First-principles data

CuTa4Te4Se4 [F-43m] by r2SCAN meta-GGA => shortest Cu–Te distance 2.51 Å, shortest Ta–Se distance 2.55 Å
Ca2ScPaS6 [P21/c] by r2SCAN meta-GGA => shortest Sc–S distance 2.56 Å, shortest Pa–S distance 2.62 Å, shortest Ca–S distance 2.84 Å
MgPd4Zn2Sn [P4/mmm] by r2SCAN meta-GGA => shortest Mg–Pd distance 2.71 Å, shortest Pd–Sn distance 2.71 Å, shortest Pd–Zn distance 2.71 Å
Ba2ZnIn7 [P-4m2] by r2SCAN meta-GGA => closest In–In contact distance 2.85 Å, shortest Zn–In distance 2.88 Å, shortest Ba–In distance 3.76 Å
K2CeBiS4 [P2/m] by r2SCAN+rVV10 => shortest Bi–S distance 2.84 Å, shortest Ce–S distance 2.86 Å, shortest K–S distance 3.18 Å
CaAuZnGe2 [I-4m2] by r2SCAN meta-GGA => closest Ge–Ge contact distance 2.44 Å, shortest Au–Ge distance 2.59 Å, shortest Zn–Ge distance 2.59 Å, shortest Ca–Ge distance 3.25 Å
SiO2 (silica) [Pnnm] by r2SCAN meta-GGA => shortest Si–O distance 1.61 Å
NbPd4Au3 [I4/mmm] by r2SCAN meta-GGA => shortest Nb–Pd distance 2.76 Å, shortest Pd–Au distance 2.76 Å
CaAuIn4 [Cmcm] by r2SCAN meta-GGA => shortest Au–In distance 2.80 Å, closest In–In contact distance 3.02 Å, shortest Ca–In distance 3.18 Å
KTlBe2F8 [C2/m] by r2SCAN meta-GGA => shortest Be–F distance 1.47 Å, shortest Tl–F distance 2.16 Å, shortest K–F distance 2.68 Å
Na2CoCl2F2 [C2/m] by r2SCAN+U => shortest Co–F distance 1.97 Å, shortest Na–F distance 2.25 Å, shortest Co–Cl distance 2.51 Å
Ba2NpTaO6 [C2/m] by r2SCAN+U => shortest Ta–O distance 2.00 Å, shortest Np–O distance 2.35 Å, shortest Ba–O distance 2.74 Å
SrPdSn [Pnma] by r2SCAN meta-GGA => shortest Pd–Sn distance 2.79 Å, shortest Sr–Pd distance 3.17 Å
CrPd3Cu2 [Cmmm] by r2SCAN meta-GGA => shortest Pd–Cu distance 2.61 Å, shortest Cr–Pd distance 2.64 Å
Rb2BiSbO4 [C2] by r2SCAN meta-GGA => shortest Sb–O distance 1.96 Å, shortest Bi–O distance 2.09 Å, shortest Rb–O distance 2.82 Å
BaPtP2 [Cm] by r2SCAN meta-GGA => closest P–P contact distance 2.22 Å, shortest Pt–P distance 2.39 Å, shortest Ba–P distance 3.14 Å